Relaxed structures from a DFT study of interstitial H near the interface of monoclinic HfO2(001) on amorphous SiO2

They can include metastable forms and reference structures, such as a clean host or a free molecule. Learned potentials proposed many of the starting structures, and made any amorphous part.

A periodic cell (HHf100O356Si78, charge +2, net moment 1 μB), relaxed in HSE06:
535
Lattice="11.5873 11.5557 0 -11.3424 11.5557 0 0 0 26.6217" pbc="T T T"
H 2.412 3.372 0.044
O 0.631 4.057 0.018
O 0.647 15.642 0.042
O -0.997 1.81 0.078
O 2.892 8.63 0.08
O -3.516 8.842 0.113
O 7.946 8.852 0.117
O 3.436 11.31 0.074
O -0.863 13.397 0.075
O 3.027 20.246 0.087
O 1.211 6.725 0.226
O -7.976 11.467 0.206
O 1.342 18.31 0.229
O 6.263 15.688 0.3
O -1.795 5.241 0.531
O 0.588 9.3 0.485
O -3.968 11.989 0.533
O 2.886 13.838 0.504
O -8.582 14.111 0.464
O -1.721 16.793 0.544
O 0.718 20.86 0.501
O 7.543 11.777 0.601
O -6.002 7.021 0.741
Hf -5.79 11.325 0.674
Hf 5.649 11.386 0.65
O 5.523 6.83 0.787
Hf 3.572 6.798 0.94
Hf 3.675 18.333 0.934
Hf -1.464 9.003 0.971
Hf -1.339 20.554 0.975
Hf -3.613 16.087 1.09
Hf -3.723 4.464 1.234
Hf 0.891 13.782 1.202
Hf 0.654 2.155 1.259
Hf -2.242 12.353 1.349
Hf 9.195 12.306 1.394
Hf 4.831 14.733 1.378
Hf 2.394 10.097 1.543
Hf 0.122 5.577 1.589
Hf -9.066 10.092 1.575
Hf -6.698 14.75 1.615
Hf 0.284 17.139 1.592
Hf -4.629 7.959 1.675
Hf 6.827 7.979 1.663
O -3.048 14.354 1.736
O 3.736 16.46 1.747
O 3.563 4.901 1.761
O 5.799 9.674 1.835
O -10.114 11.898 1.827
O 1.301 11.863 1.765
O 8.419 14.213 1.793
O -5.582 9.731 1.884
O -0.832 7.343 2.005
O -0.709 18.89 1.995
O -5.946 12.985 2.302
O 5.577 12.984 2.347
O -3.715 6.153 2.443
O -1.379 10.709 2.372
O 10.114 10.663 2.402
O -3.589 17.642 2.406
O 0.883 3.743 2.537
O 3.275 8.326 2.548
O 1.038 15.31 2.532
O -8.188 8.347 2.564
O -0.699 1.711 2.743
O 8.597 8.624 2.71
O -2.841 8.661 2.716
O -0.559 13.3 2.704
O -5.118 15.592 2.659
O -7.611 10.924 2.811
O 3.847 10.943 2.77
O 6.428 15.561 2.817
O 1.798 17.812 2.833
O 1.633 6.254 2.857
O -1.137 5.112 3.237
O 1.231 9.733 3.25
O -3.247 12.139 3.213
O 3.671 14.405 3.219
O -0.977 16.676 3.236
O 8.241 12.085 3.266
O -7.844 14.391 3.255
O 1.357 21.285 3.262
O -5.573 7.568 3.477
O 5.902 7.571 3.467
Hf 0.324 11.565 3.639
Hf -1.976 6.966 3.718
Hf 4.825 9.337 3.739
Hf -11.15 11.535 3.689
Hf 7.255 13.829 3.681
Hf -4.186 13.87 3.657
Hf 2.751 16.164 3.7
Hf -1.83 18.504 3.713
Hf 2.545 4.644 3.758
Hf -6.625 9.322 3.761
Hf 4.085 12.6 4.023
Hf 1.747 7.942 4.133
Hf -2.809 10.312 4.081
Hf 8.651 10.276 4.104
Hf -7.396 12.547 4.085
Hf -0.474 14.903 4.146
Hf 1.894 19.474 4.145
Hf -0.638 3.349 4.178
Hf -5.15 5.67 4.18
Hf -5.043 17.251 4.168
O 6.64 10.017 4.435
O -9.419 12.311 4.439
O 2.047 12.342 4.391
O -2.627 3.024 4.505
O 4.305 5.369 4.451
O -4.814 10.028 4.45
O -2.497 14.592 4.466
O 4.444 16.94 4.478
O -0.248 7.553 4.571
O -0.116 19.115 4.562
O -0.933 10.561 5.019
O -5.482 12.895 4.984
O 5.976 12.863 5.024
O 1.286 3.629 5.113
O -3.25 5.927 5.11
O 3.632 8.243 5.141
O 10.535 10.542 5.052
O 1.428 15.195 5.092
O -3.137 17.486 5.085
O -7.817 8.256 5.161
O -0.319 1.456 5.338
O 4.371 10.713 5.333
O -0.194 13.025 5.313
O -4.75 15.342 5.304
O 2.062 6.061 5.417
O -2.518 8.393 5.365
O -7.078 10.729 5.355
O 6.718 15.331 5.381
O 2.194 17.636 5.415
O -2.387 19.934 5.365
O 1.354 8.97 5.91
O -3.19 11.325 5.883
O 8.27 11.286 5.911
O -7.757 13.582 5.908
O 3.712 13.594 5.887
O -0.853 15.929 5.941
O 1.484 20.528 5.915
O -0.981 4.372 5.961
O -5.51 6.593 6.041
O 5.948 6.59 6.015
Hf 1.575 1.727 6.315
Hf -0.624 8.617 6.349
Hf -5.172 10.953 6.303
Hf 6.269 10.958 6.291
Hf 1.713 13.29 6.281
Hf -2.864 15.615 6.327
Hf -3.002 4.05 6.359
Hf 3.922 6.357 6.38
Hf 4.052 17.906 6.387
Hf -0.493 20.173 6.353
Hf 3.1 9.653 6.745
Hf -1.441 11.978 6.703
Hf 10.008 11.966 6.729
Hf -6.03 14.313 6.707
Hf 5.431 14.301 6.72
Hf 0.754 5.062 6.819
Hf -3.769 7.346 6.796
Hf -8.364 9.65 6.766
Hf 0.893 16.616 6.791
Hf -3.647 18.906 6.787
O 2.133 11.442 7.028
O 4.362 4.532 7.125
O -4.744 9.13 7.101
O 6.708 9.12 7.088
O -9.328 11.441 7.053
O -2.384 13.794 7.104
O 9.082 13.784 7.13
O 4.489 16.085 7.139
O -0.153 6.856 7.24
O -0.027 18.408 7.229
O -0.595 10.28 7.627
O -5.145 12.607 7.63
O 6.323 12.596 7.649
O -0.469 21.827 7.649
O 1.643 3.345 7.719
O 1.769 14.901 7.702
O -2.779 17.205 7.74
O -2.901 5.651 7.762
O -7.467 7.953 7.767
O 3.996 7.952 7.752
O -6.68 10.513 7.935
O 4.779 10.512 7.921
O 0.218 12.84 7.93
O 0.097 1.281 7.954
O 2.447 5.908 8.038
O -2.114 8.19 8.031
O -4.336 15.181 7.951
O 7.138 15.174 7.991
O 2.569 17.462 8.039
O -1.994 19.741 8.026
O 2.005 9.298 8.5
O -2.535 11.633 8.492
O 8.94 11.63 8.519
O -7.059 13.991 8.524
O 4.397 13.983 8.528
O 2.127 20.851 8.511
O -0.313 4.705 8.623
O -0.19 16.259 8.602
O -4.801 7.035 8.672
O 6.658 7.031 8.655
Hf 5.665 8.806 8.94
Hf -10.38 11.109 8.894
Hf 1.085 11.113 8.872
Hf -3.439 13.428 8.887
Hf 8.028 13.425 8.912
Hf 3.321 4.205 8.983
Hf -5.8 8.805 8.953
Hf 3.448 15.761 8.981
Hf -1.243 6.514 9.085
Hf -1.11 18.063 9.069
Hf 4.819 12.149 9.288
Hf -6.651 12.154 9.288
Hf 0.153 2.889 9.395
Hf -4.369 5.205 9.444
Hf -2.096 9.834 9.362
Hf 9.377 9.821 9.374
Hf 0.279 14.446 9.369
Hf -4.25 16.761 9.427
Hf 2.484 7.553 9.464
Hf 2.613 19.101 9.469
O -4.079 9.535 9.732
O 7.387 9.532 9.725
O -8.643 11.821 9.667
O 2.823 11.816 9.654
O -1.712 13.992 9.843
O -1.833 2.438 9.867
O 0.524 7.094 9.929
O -6.252 16.448 9.853
O 5.215 16.448 9.863
O 0.648 18.645 9.926
O -0.215 10.139 10.189
O -4.762 12.407 10.238
O -0.085 21.687 10.21
O 2.022 3.184 10.312
O 6.706 12.4 10.252
O 2.141 14.74 10.298
O -2.502 5.364 10.382
O -7.035 7.74 10.389
O 4.426 7.74 10.377
O -2.381 16.923 10.363
O -6.329 10.234 10.518
O 5.135 10.232 10.506
O 0.584 12.55 10.536
O -4.013 14.849 10.507
O 7.455 14.847 10.53
O 0.462 0.992 10.561
O 2.834 5.604 10.641
O 2.958 17.161 10.64
O -1.775 7.91 10.733
O -1.65 19.468 10.724
O 2.109 8.825 11.106
O 8.974 10.943 11.143
O -2.497 10.956 11.127
O -7.029 13.182 11.063
O 4.436 13.183 11.056
O 2.236 20.377 11.111
O -0.094 15.421 11.238
O -0.214 3.865 11.259
O -4.747 6.121 11.518
Hf -9.024 12.773 11.544
Hf 2.438 12.772 11.524
O -4.625 17.673 11.495
Hf -2.253 3.628 11.593
Hf 4.709 5.923 11.631
Hf -4.408 10.467 11.609
Hf 7.061 10.461 11.606
Hf -2.129 15.177 11.57
Hf 4.833 17.476 11.64
Hf 0.109 8.24 11.723
Hf 0.237 19.793 11.722
Hf -0.708 11.532 11.83
Hf -5.219 13.762 11.79
Hf 6.245 13.756 11.799
Hf -7.609 9.465 11.908
Hf 3.855 9.468 11.898
Hf 10.761 11.524 11.857
Hf 1.671 16.149 12.036
Hf 1.553 4.595 12.05
O -8.45 11.136 12.333
O 3.02 11.14 12.325
Hf -3.07 7.041 12.426
O -3.95 8.771 12.384
O 7.51 8.757 12.372
Hf -2.939 18.588 12.395
O -6.331 15.425 12.49
O 5.132 15.421 12.492
O 1.46 6.868 12.587
O 1.585 18.422 12.589
O -0.449 9.834 12.701
O -0.321 21.377 12.718
O -1.708 13.208 12.778
O 9.759 13.205 12.793
O 2.665 14.452 12.841
O 2.55 2.898 12.861
O -4.138 12.233 12.868
O 7.328 12.23 12.875
O -7.452 7.692 12.99
O 4.011 7.696 12.982
O -3.726 14.628 13.022
O 7.739 14.626 13.035
O -2.131 4.957 13.085
O -6.018 10.523 13.095
O 5.454 10.521 13.08
O 0.822 12.213 13.138
O -2.006 16.503 13.058
O -0.992 7.074 13.192
O -10.642 12.214 13.171
O -0.864 18.617 13.174
O 3.285 5.387 13.282
O 3.404 16.937 13.281
Si 4.116 14.677 13.549
Si 2.722 6.884 13.597
O -6.549 13.175 13.6
O 4.905 13.169 13.588
Si -3.091 13.264 13.636
Si 8.373 13.262 13.645
Si -7.337 14.682 13.561
O 0.575 16.321 13.642
Si 2.844 18.434 13.601
O 0.455 4.775 13.655
Si -0.893 5.58 13.948
Si -0.775 17.123 13.93
Si -6.299 11.629 14.248
Si 5.166 11.625 14.234
O 1.617 9.839 14.266
O 1.747 21.403 14.287
O -3.421 6.947 14.396
O -3.267 18.477 14.366
Si -10.618 11.303 14.5
Si 0.844 11.3 14.465
O 2.327 7.428 15.067
O -0.659 11.034 15.055
O 10.802 11.025 15.071
O -7.538 11.113 15.099
O 3.932 11.078 15.072
O -7.426 15.088 15.078
O 4.01 15.068 15.066
O 2.452 18.982 15.07
O -3.129 13.243 15.257
O 8.333 13.247 15.264
O -5.183 11.815 15.387
O 6.269 11.832 15.379
O -1.075 5.374 15.544
Si 1.64 8.823 15.543
O -2.457 9.112 15.531
O 9.001 9.091 15.535
O -0.967 16.895 15.522
Si 1.769 20.376 15.553
O 1.65 11.988 15.709
Si -3.224 7.694 15.797
O -9.823 11.978 15.76
Si -3.09 19.212 15.774
O 0.1 8.669 15.977
Si -1.086 9.788 16.01
O 0.227 20.216 15.981
Si -0.969 21.325 16.015
Si -4.429 12.952 16.237
Si 7.021 12.969 16.23
Si -8.545 11.155 16.345
Si 2.914 11.158 16.306
O 6.799 7.868 16.42
O -5.311 14.311 16.432
O 6.14 14.328 16.417
O -4.651 7.982 16.471
Si -6.703 15.151 16.511
Si 4.746 15.166 16.489
O -8.972 9.616 16.694
O 2.481 9.627 16.68
O 4.81 5.167 16.819
O 4.915 16.747 16.756
O -2.421 6.903 16.992
O -2.282 18.44 16.977
Si -1.205 5.846 17.083
Si -1.074 17.374 17.061
O -1.236 10.336 17.503
O 10.221 10.305 17.512
O 3.694 14.561 17.543
O 0.32 18.057 17.512
O 0.177 6.54 17.558
O -7.907 11.892 17.621
O 3.542 11.919 17.567
O -7.753 14.527 17.554
O -6.852 7.734 17.685
O 4.6 7.729 17.654
O -4.118 12.353 17.703
O 7.328 12.37 17.696
Si -5.361 8.373 17.849
Si 6.103 8.353 17.773
O 6.337 9.938 17.84
Si 4.365 17.727 17.929
Si 4.23 6.174 17.953
O -5.2 9.962 18.021
O 2.652 6.009 18.146
O 2.789 17.574 18.135
O -1.447 4.688 18.235
O -1.313 16.228 18.224
Si -8.214 13.267 18.433
Si 3.221 13.283 18.387
O 1.554 1.739 18.748
Si 7.04 11.112 18.704
O 1.647 13.313 18.714
Si 1.346 17.913 18.743
Si 1.216 6.361 18.774
Si -4.41 11.152 18.78
Si -1.38 10.609 19.072
Si 10.066 10.6 19.075
O -4.77 7.709 19.219
O 6.682 7.764 19.184
O 5.153 17.218 19.243
O 5.007 5.727 19.299
O -2.967 10.732 19.396
O 8.472 10.733 19.375
O -0.562 11.945 19.43
O 10.898 11.934 19.417
O 1.322 7.71 19.637
O 1.409 19.277 19.585
Si -0.739 4.375 19.692
O 0.671 5.171 19.721
O 4.109 13.295 19.718
Si -0.599 15.94 19.684
O 0.815 16.724 19.697
O -7.319 13.33 19.768
Si 0.405 1.47 19.859
O -0.705 9.403 19.92
O 5.948 11.389 19.859
Si 0.531 13.041 19.858
O -0.614 20.958 19.947
O -0.436 2.828 19.997
O -5.395 11.563 19.992
O -0.314 14.397 20.023
Si -5.286 6.435 20.062
Si 6.189 6.509 20.061
O -4.051 5.454 20.344
O -3.904 17.101 20.329
Si 0.729 8.918 20.497
O -9.655 10.103 20.458
O 1.833 10.112 20.468
Si 0.832 20.461 20.486
Si 4.95 12.335 20.692
Si -6.517 12.389 20.801
O -1.497 16.467 20.931
O -1.645 4.848 20.952
O -10.163 12.537 21.219
O 1.323 12.551 21.208
O -5.979 6.814 21.489
O 5.541 6.905 21.51
O 5.972 13.244 21.537
Si -2.973 16.574 21.53
Si -3.114 4.99 21.569
Si -9.278 11.212 21.587
Si 2.209 11.23 21.59
O -7.672 11.506 21.551
O 3.813 11.534 21.562
O -5.647 13.28 21.841
O -3.546 15.112 22.006
O 5.357 15.736 21.971
O -6.039 15.83 22.028
O 0.673 19.991 22.037
O 0.535 8.482 22.054
O 7.882 15.129 22.155
Si 6.378 14.544 22.372
Si -5.034 14.629 22.442
Si 5.064 5.782 22.559
Si 5.168 17.237 22.552
O -3.144 6.146 22.731
O -3.045 17.655 22.77
O -9.775 10.575 23.019
O 1.72 10.6 23.03
O 3.55 5.912 23.052
O 3.674 17.368 23.09
Si 0.755 9.324 23.41
Si 0.867 20.84 23.394
O -5.463 5.797 23.856
O 6.168 14.047 23.911
O -5.386 17.463 23.916
Si -4.068 6.555 24.007
O -0.667 9.8 24.001
Si -3.942 18.139 24.034
O -0.577 21.275 23.965
O -4.949 14.4 24.073
O 1.705 4.726 24.316
O -4.335 8.12 24.269
O 7.225 8.156 24.279
O -1.227 12.246 24.322
O 10.413 12.186 24.326
O -8.232 12.835 24.296
O -0.181 2.96 24.402
O -0.069 14.52 24.394
O 1.806 16.297 24.357
Si 3.207 5.242 24.483
O -3.188 10.381 24.484
O 8.305 10.45 24.505
Si 3.335 16.743 24.548
O 1.347 8.375 24.586
O 3.634 12.981 24.575
O 1.477 19.934 24.591
O -0.764 5.466 24.762
Si 9.853 10.736 24.799
Si -1.668 10.758 24.799
O -7.251 15.45 24.806
O -0.692 17 24.76
Si 4.907 13.987 24.89
O 4.217 15.436 24.947
Si 0.347 4.348 25.034
Si 0.45 15.903 25.052
Si -0.281 1.594 25.214
Si -0.249 13.154 25.183
O -3.331 5.983 25.347
Si -4.182 9.375 25.284
Si 7.311 9.434 25.292
Si -5.946 14.658 25.284
O -3.26 17.499 25.397
O 3.473 6.198 25.703
O -5.52 10.151 25.712
O 5.948 10.173 25.689
O 1.238 12.607 25.672
O 3.583 17.795 25.691
Si -1.784 6.171 25.79
O -10.117 12.751 25.814
Si -1.68 17.718 25.797
Si -8.338 12.762 25.924
O -1.329 7.676 26.028
Si 2.875 12.641 25.965
O -6.561 13.303 26.049
O -1.239 19.218 26.026
Si 1.39 8.2 26.183
Si 1.539 19.782 26.186
O 9.981 10.742 26.423
O -1.543 10.777 26.428
O 5.306 13.366 26.359
O -5.256 15.368 26.608
